A lead dopant on an indium site (site 2 of 5) in AlIn5As6 [P1] (1 out of 20) was studied in r²SCAN+rVV10 (remark: doubtful: it includes the strain energy of another functional's geometry), where its substitution energy E_sub equals 1.40 eV.
Within optB88-vdW, a silicon dopant on an arsenic site in Cu2BaPAs [I4mm] (1 out of 5) (remark: doubtful: it includes the strain energy of another functional's geometry) is found to have a substitution energy E_sub of 0.49 eV.
P substituting for S in a sheet of In6TeSe3S2 (1 in 6) was studied in DFT (PBEsol), where its substitution energy E_sub equals 1.93 eV.
An antimony dopant on a silicon site (site 2 of 2) in ZrHfSi2O8 [I-4m2] (1 out of 6) was studied in AM05 (remark: doubtful: it includes the strain energy of another functional's geometry), where its substitution energy E_sub equals 7.78 eV.
Within revPBE+D3(BJ), a lead dopant on a gallium site in AlGaAsSb [Pmm2] (1 out of 8) (remark: doubtful: it includes the strain energy of another functional's geometry) is found to have a substitution energy E_sub of 1.24 eV.
Cd substituting for Zn (site 6 of 6) in Zn3S2Se [P3m1] (1 in 18) was studied in PET-OMat-S+D3(BJ) (machine-learned potential), where its substitution energy E_sub equals 0.54 eV.
A germanium dopant on a silicon site in α-cristobalite SiO2 [P41212] (1 out of 8) was studied in DFT (PBEsol), where its substitution energy E_sub equals 3.68 eV.
Within PET-OMAD-S (machine-learned potential), a zirconium dopant on a niobium site in MoWNb [P3m1] (1 out of 9) is found to have a substitution energy E_sub of 0.40 eV.
Within PBE+D3, a chlorine dopant on a selenium site in beta-AuSe [C2/m] (1 out of 18) (remark: doubtful: it includes the strain energy of another functional's geometry) is found to have a substitution energy E_sub of 0.25 eV.
B substituting for C (site 2 of 3) in Ti8C5 [R-3m] (1 in 10) was studied in DFT (PBE), where its substitution energy E_sub equals 1.20 eV.
Cl substituting for O (next to 1 Al) in In2ScAlO6 [P-6m2] (1 in 18) was studied in DFT-LDA (remark: doubtful: it includes the strain energy of another functional's geometry), where its substitution energy E_sub equals 4.56 eV.
Within PBE+D3(BJ), a chlorine dopant on a selenium site (site 2 of 2) in In4TeSe2S [P3m1] (1 out of 8) is found to have a substitution energy E_sub of 0.20 eV.
Within PET-OMat-S (machine-learned potential), As substituting for S in galena (PbS) [Fm-3m] (1 in 16) is found to have a substitution energy E_sub of 1.50 eV.
Within DFT (PBE), a sulfur dopant on a nitrogen site (next to 2 In and 4 Sc) in InScN2 [P4/mmm] (1 out of 16) is found to have a substitution energy E_sub of 0.70 eV.
Within DFT-LDA, C substituting for N in TaMoN [P4/nmm] (1 in 8) (remark: doubtful: it includes the strain energy of another functional's geometry) is found to have a substitution energy E_sub of 2.10 eV.
Te substituting for P in Al4PAs2Sb [P-42m] (1 in 4) was studied in PET-OMAD-S (machine-learned potential), where its substitution energy E_sub equals 0.29 eV.
Within PET-OMat-S (machine-learned potential), an aluminum dopant on a germanium site (site 1 of 3) in SnGe3Si2N8 [Pm] (1 out of 6) is found to have a substitution energy E_sub of -1.62 eV.
Ge substituting for As (site 2 of 5) in GaAl4As5 [R3m] (1 in 15) was studied in PET-OMat-S (machine-learned potential), where its substitution energy E_sub equals 1.66 eV.
Within r2SCAN meta-GGA, a gallium dopant on a tin site in SnCdZn3Ag3 [Pmm2] (1 out of 4) (remark: doubtful: it includes the strain energy of another functional's geometry) is found to have a substitution energy E_sub of -0.19 eV.
A gallium dopant on a zinc site in InZnScO4 [R3m] (1 out of 4) was studied in DFT (PBEsol), where its substitution energy E_sub equals -0.17 eV.
Within r2SCAN meta-GGA, a molybdenum dopant on a vanadium site in VCuLi2S4 [P-42m] (1 out of 4) (remark: doubtful: it includes the strain energy of another functional's geometry) is found to have a substitution energy E_sub of 1.70 eV.
Within r2SCAN meta-GGA, a silver dopant on an iridium site in IrZr2 [I4/mcm] (1 out of 8) is found to have a substitution energy E_sub of 2.55 eV.
A boron dopant on a carbon site in TaTiC2 [R-3m] (1 out of 14) was studied in AM05 (remark: doubtful: it includes the strain energy of another functional's geometry), where its substitution energy E_sub equals 0.46 eV.
Sb substituting for Cd (4-fold site) in Cd2AsBr [P3m1] (1 in 18) was studied in DFT (PBEsol), where its substitution energy E_sub equals 0.96 eV.
Within DFT (PBEsol), a copper dopant on an iron site in FeLiP [P4/nmm] (1 out of 8) is found to have a substitution energy E_sub of 0.85 eV.
An antimony dopant on a silicon site in Cd2GeSiO6 [R3] (1 out of 4) was studied in r²SCAN+D3(BJ), where its substitution energy E_sub equals 5.22 eV.
Within DFT-LDA, an iodine dopant on a tellurium site (site 4 of 4) in Sc4GeTe7 [P-3m1] (1 out of 21) (remark: doubtful: it includes the strain energy of another functional's geometry) is found to have a substitution energy E_sub of 0.36 eV.
Within r2SCAN meta-GGA, P substituting for Se (next to 1 Mg and 3 Zn) in MgZnSe2 [P3m1] (under -0.8% of biaxial strain in the (0001) plane, 1 in 18) (remark: doubtful: it includes the strain energy of another functional's geometry) is found to have a substitution energy E_sub of 2.57 eV.
Within DFT (PBEsol), an iron dopant on a manganese site in MnN2O6 [Pa-3] (1 out of 4) (remark: doubtful) is found to have a substitution energy E_sub of 1.16 eV.
A copper dopant on a lithium site in NbLi3S4 [P-43m] (1 out of 12) was studied in r2SCAN meta-GGA, where its substitution energy E_sub equals 1.64 eV.
Within SevenNet-0 (machine-learned potential), In substituting for Cd in CdAl2O4 [I41/amd] (1 in 4) is found to have a substitution energy E_sub of 0.21 eV.
Ga substituting for Si in Ti2SiGe [Pmmm] (1 in 8) was studied in AM05 (remark: doubtful: it includes the strain energy of another functional's geometry), where its substitution energy E_sub equals 0.25 eV.